First-principles data

| formula | case | method | remark | result |
|---|---|---|---|---|
| amorphous In-Ga-Zn-O (In:Ga:Zn = 2:1:3) | O atom (bonded to 1 In, 1 Ga and 2 Zn; 3.83 Å from the defect) at an O vacancy holding one H (charge +1; as H on metal; the missing O was bonded to 2 In and 2 Zn; nearest metals Zn at 1.8 Å, In at 2.0 Å, In at 2.5 Å, Zn at 2.7 Å and In at 3.5 Å) | HSE06 on r2SCAN geometries | such values missed their lab check; a learned potential made the glass | quadrupole coupling C_Q of ¹⁷O -3.08 MHz |
| amorphous In-Ga-Zn-O (In:Ga:Zn = 5:1:3) | O atom (bonded to 2 In and 1 Zn; to 2 In and 2 Zn without the defect; 1.32 Å from the defect) at interstitial H (charge -1; as a hydroxyl; nearest metals Ga at 2.3 Å, Zn at 2.4 Å, In at 2.7 Å, Zn at 2.8 Å and In at 2.9 Å) | DFT (r2SCAN) | such values missed their lab check; a learned potential made the glass; it may ionize in a larger cell; metals trap two of the electrons, and in HSE06 such forms are almost never as stable as charge +1; includes a lasting rearrangement of the glass | quadrupole coupling C_Q of ¹⁷O -2.95 MHz; field-gradient asymmetry η 0.23 |
| amorphous In-Ga-Zn-O (In:Ga:Zn = 2:3:1) | O atom (bonded to 1 In and 2 Ga at 1.82 to 2.32 Å), defect-free quenched configuration #5 | LAK on r2SCAN geometries | such values missed their lab check; a learned potential made the glass | quadrupole coupling C_Q of ¹⁷O 5.29 MHz |
| amorphous oxide of Ga and Zn in the atomic ratio 1:2 | O atom (bonded to 1 Ga and 2 Zn at 1.81 to 1.90 Å) (the lower in coupling of 2 such), defect-free quenched configuration #7 | LAK on r2SCAN geometries | such values missed their lab check; a learned potential made the glass | quadrupole coupling C_Q of ¹⁷O 4.49 MHz |
| amorphous oxide of In and Ga in the atomic ratio 1:2 | O atom (bonded to 1 In and 2 Ga; 3.05 Å from the defect) at an O vacancy holding one H (charge +1; as H on metal; the missing O was bonded to 3 Ga; nearest metals Ga at 1.9 Å, Ga at 1.9 Å, Ga at 2.6 Å, In at 3.2 Å and Ga at 3.3 Å) | HSE06 on r2SCAN geometries | such values missed their lab check; a learned potential made the glass | quadrupole coupling C_Q of ¹⁷O 6.34 MHz |
| amorphous In2O3 | O atom (bonded to 3 In; 3.37 Å from the defect) at an O vacancy (charge 0; the missing O was bonded to 4 In; nearest metals In at 2.0 Å, In at 2.1 Å, In at 2.3 Å, In at 2.8 Å and In at 3.4 Å) | DFT (r2SCAN) | such values missed their lab check; a learned potential made the glass; the structure isn't a minimum in HSE06; it may ionize in a larger cell | quadrupole coupling C_Q of ¹⁷O 3.63 MHz; field-gradient asymmetry η 0.23 |
| amorphous Ga-Zn oxide (Ga:Zn = 5:1) | O atom (neighbours Ga at 1.86 Å (which has 4 O), Ga at 1.89 Å (3 O), Ga at 2.15 Å (5 O); 3.18 Å from the defect) at an O vacancy holding one H (charge -1; as H on metal; the missing O was bonded to 3 Ga and 1 Zn; nearest metals Ga at 1.6 Å, Ga at 1.7 Å, Ga at 2.3 Å, Zn at 2.6 Å and Ga at 3.4 Å) | DFT (r2SCAN) | such values missed their lab check; a learned potential made the glass; metals trap two of the electrons | quadrupole coupling C_Q of ¹⁷O 4.10 MHz; field-gradient asymmetry η 0.84 |
| amorphous oxide of In and Zn in the atomic ratio 2:1 | O atom (bonded to 3 In at 2.05 to 2.08 Å), defect-free quenched configuration #8 | LAK on r2SCAN geometries | such values missed their lab check; a learned potential made the glass | quadrupole coupling C_Q of ¹⁷O 5.41 MHz |
| amorphous oxide of In and Ga in the atomic ratio 1:1 | O atom (bonded to 1 In and 2 Ga at 1.88 to 2.23 Å), defect-free quenched configuration #5 | r2SCAN with semicore states | such values missed their lab check; a learned potential made the glass | quadrupole coupling C_Q of ¹⁷O 5.07 MHz |
| amorphous In-Ga-Zn oxide (In:Ga:Zn = 3:2:1) | O atom (bonded to 1 In and 2 Ga; 3.52 Å from the defect) at interstitial H (charge -1; as a hydroxyl; nearest metals In at 2.6 Å, Ga at 2.6 Å, In at 2.6 Å, In at 2.6 Å and Ga at 2.9 Å) | HSE06 on r2SCAN geometries | such values missed their lab check; a learned potential made the glass; it may ionize in a larger cell; metals trap two of the electrons, and in HSE06 such forms are almost never as stable as charge +1; the sign means little, as η is near 1 | quadrupole coupling C_Q of ¹⁷O 4.83 MHz |
| amorphous In-Ga-Zn-O (In:Ga:Zn = 2:1:2) | O atom (bonded to 2 Ga and 1 Zn; 2.75 Å from the defect) at an O vacancy holding one H (charge +1; as H on metal; the missing O was bonded to 1 In, 1 Ga and 1 Zn; nearest metals Ga at 1.7 Å, In at 2.3 Å, Zn at 2.4 Å, In at 3.3 Å and Zn at 3.3 Å) | DFT (r2SCAN) | such values missed their lab check; a learned potential made the glass | quadrupole coupling C_Q of ¹⁷O 4.67 MHz; field-gradient asymmetry η 0.43 |
| amorphous oxide of In and Zn in the atomic ratio 1:2 | O atom (neighbours Zn at 1.98 Å (which has 4 O), In at 2.12 Å (5 O), In at 2.21 Å (4 O); 3.75 Å from the defect) at an O vacancy holding one H (charge -1; as H on metal; the missing O was bonded to 3 In and 1 Zn; nearest metals In at 2.2 Å, In at 2.2 Å, Zn at 2.3 Å, In at 2.3 Å and In at 3.1 Å) | LAK on r2SCAN geometries | such values missed their lab check; a learned potential made the glass; it may ionize in a larger cell; metals trap two of the electrons, and in HSE06 such forms are almost never as stable as charge +1; the sign means little, as η is near 1 | quadrupole coupling C_Q of ¹⁷O 4.01 MHz; field-gradient asymmetry η 0.80 |
| amorphous oxide of Ga and Zn in the atomic ratio 2:1 | O atom (bonded to 3 Ga at 1.84 to 1.95 Å), defect-free quenched configuration #5 | LAK on r2SCAN geometries | such values missed their lab check; a learned potential made the glass | quadrupole coupling C_Q of ¹⁷O 5.56 MHz |
| amorphous In-Ga-Zn-O (In:Ga:Zn = 3:1:1) | O atom (bonded to 3 In and 1 Ga; 2.77 Å from the defect) at an O vacancy holding two H (charge +2; as one H on metal and a hydroxyl; the missing O was bonded to 4 In; nearest metals In at 2.1 Å, In at 2.5 Å, In at 2.6 Å, In at 3.1 Å and In at 3.7 Å) | LAK on r2SCAN geometries | such values missed their lab check; a learned potential made the glass | quadrupole coupling C_Q of ¹⁷O -2.60 MHz |
| amorphous oxide of In and Ga in the atomic ratio 2:1 | O atom (bonded to 3 In and 1 Ga at 1.88 to 2.55 Å), defect-free quenched configuration #7 | LAK on r2SCAN geometries | such values missed their lab check; a learned potential made the glass | quadrupole coupling C_Q of ¹⁷O -2.58 MHz |
| amorphous oxide of In and Zn in the atomic ratio 1:3 | O atom (bonded to 1 In and 3 Zn; 3.75 Å from the defect) at interstitial H (charge +1; as a hydroxyl; nearest metals Zn at 2.4 Å, Zn at 2.4 Å, Zn at 2.6 Å, Zn at 2.6 Å and In at 2.6 Å) | DFT (r2SCAN) | such values missed their lab check; a learned potential made the glass | quadrupole coupling C_Q of ¹⁷O 1.64 MHz; field-gradient asymmetry η 0.47 |
| amorphous In-Ga-Zn-O (In:Ga:Zn = 1:4:1) | O atom (bonded to 1 In and 2 Ga at 1.87 to 2.12 Å), defect-free quenched configuration #6 | LAK on r2SCAN geometries | such values missed their lab check; a learned potential made the glass | quadrupole coupling C_Q of ¹⁷O 4.45 MHz |
| amorphous In-Ga-Zn-O (In:Ga:Zn = 2:1:1) | O atom (bonded to 3 In; 2.97 Å from the defect) at an O vacancy (charge +2; the missing O was bonded to 2 In, 1 Ga and 1 Zn; nearest metals In at 2.1 Å, Ga at 2.4 Å, In at 2.7 Å, Zn at 2.7 Å and In at 3.5 Å) | HSE06 on r2SCAN geometries | such values missed their lab check; a learned potential made the glass | quadrupole coupling C_Q of ¹⁷O 5.22 MHz |
| amorphous In-Ga-Zn-O (In:Ga:Zn = 1:3:6) | O atom (bonded to 1 Ga and 2 Zn; 3.83 Å from the defect) at an O vacancy (charge 0; the missing O was bonded to 1 Ga and 3 Zn; nearest metals Zn at 1.5 Å, Ga at 2.2 Å, Zn at 2.4 Å, Zn at 2.6 Å and Ga at 3.1 Å) | DFT (r2SCAN) | such values missed their lab check; a learned potential made the glass; it may ionize in a larger cell; the sign means little, as η is near 1 | quadrupole coupling C_Q of ¹⁷O -4.89 MHz; field-gradient asymmetry η 0.94 |
| amorphous oxide of In and Ga in the atomic ratio 3:1 | O atom (bonded to 4 In at 2.10 to 2.21 Å), defect-free quenched configuration #8 | LAK on r2SCAN geometries | such values missed their lab check; a learned potential made the glass | quadrupole coupling C_Q of ¹⁷O 2.54 MHz |
| amorphous oxide of In and Zn in the atomic ratio 5:1 | O atom (bonded to 3 In and 1 Zn; 2.75 Å from the defect) at interstitial H (charge -1; as H on metal; nearest metals In at 1.9 Å, In at 2.0 Å, In at 2.8 Å, Zn at 3.0 Å and In at 3.2 Å) | HSE06 on r2SCAN geometries | such values missed their lab check; a learned potential made the glass; usually not the lowest form at this charge; includes a lasting rearrangement of the glass | quadrupole coupling C_Q of ¹⁷O 2.49 MHz |
| amorphous oxide of In and Ga in the atomic ratio 1:5 | O atom (bonded to 3 Ga; 3.65 Å from the defect) at an O vacancy (charge 0; the missing O was bonded to 1 In and 2 Ga; nearest metals Ga at 1.6 Å, Ga at 2.1 Å, In at 2.2 Å, Ga at 3.0 Å and Ga at 3.3 Å) | HSE06 on r2SCAN geometries | such values missed their lab check; a learned potential made the glass | quadrupole coupling C_Q of ¹⁷O 4.67 MHz |
| amorphous oxide of Ga and Zn in the atomic ratio 1:1 | O atom (bonded to 3 Ga; 2.68 Å from the defect) at an O vacancy holding two H (charge 0; as two H on metals; the missing O was bonded to 2 Ga and 1 Zn; nearest metals Ga at 1.7 Å, Ga at 2.9 Å, Ga at 3.1 Å, Zn at 3.6 Å and Ga at 3.7 Å) | DFT (r2SCAN) | such values missed their lab check; a learned potential made the glass; includes a lasting rearrangement of the glass | quadrupole coupling C_Q of ¹⁷O 4.54 MHz; field-gradient asymmetry η 0.09 |
| amorphous InGaZnO4 | O atom (bonded to 2 In and 1 Ga; 3.16 Å from the defect) at interstitial H (charge +1; as a hydroxyl; nearest metals Ga at 2.3 Å, In at 2.5 Å, Zn at 2.5 Å, In at 2.8 Å and In at 3.4 Å) | DFT (r2SCAN) | such values missed their lab check; a learned potential made the glass; includes a lasting rearrangement of the glass | quadrupole coupling C_Q of ¹⁷O -5.02 MHz; field-gradient asymmetry η 0.63 |